DFT results

Compound, Space group, System, Method, "Refractive index at 589 nm, if that lies below the direct gap", "Birefringence at 589 nm, if that lies below the direct gap"
cubic boron monoarsenide, F-43m, "gap: HSE06, wavelength: 589, thickness: 500", "r2SCAN with independent particles and HSE06's gap, at 589 nm", 3.06, 0.000
Mg6NbO8, Pmma, "gap: G0W0, wavelength: 589, thickness: 500", "r2SCAN with independent particles and G0W0's gap, at 589 nm", 1.89, 0.272
Ca2FeOsO6, P21/c, "gap: own, wavelength: 589, thickness: 50", "r2SCAN with independent particles and r2SCANh's gap, at 589 nm", 3.01, 0.056
Br3CaCl2Li, Pnma, "gap: HSE06, wavelength: 589, thickness: 500", "r2SCAN with independent particles and HSE06's gap, at 589 nm", 2.38, 1.631
Ba4Bi2O12TaY, P2/m, "gap: HSE06, wavelength: 589, thickness: 500", "r2SCAN with independent particles and HSE06's gap, at 589 nm", 2.30, 0.345
LTON, I2_12_12_1, "gap: HSE06, wavelength: 589, thickness: 500", "r2SCAN with independent particles and HSE06's gap, at 589 nm", 2.94, 0.722
HgGe2Si2O7, P-1, "gap: HSE06, wavelength: 589, thickness: 500", "r2SCAN with independent particles and HSE06's gap, at 589 nm", 1.80, 0.336
Ca5LiMg9P9S, P3m1, "gap: G0W0, wavelength: 589, thickness: 500", "r2SCAN with independent particles and G0W0's gap, at 589 nm", 2.62, 0.043
Br3F13Sr2, P-1, "gap: own, wavelength: 589, thickness: 500", "r2SCAN with independent particles and PBE0's gap, at 589 nm", 1.51, 0.270
Au3Ga4NaS8, Pbam, "gap: own, wavelength: 589, thickness: 500", "r2SCAN with independent particles and r2SCANh's gap, at 589 nm", 2.54, 0.298
orthorhombic barium carbonate, Pnma, "gap: HSE06, wavelength: 589, thickness: 500", "r2SCAN with independent particles and HSE06's gap, at 589 nm", 1.65, 0.145
titanium(IV) oxide, Pbcn, "gap: HSE06, wavelength: 589, thickness: 500", "r2SCAN with independent particles and HSE06's gap, at 589 nm", 2.54, 0.111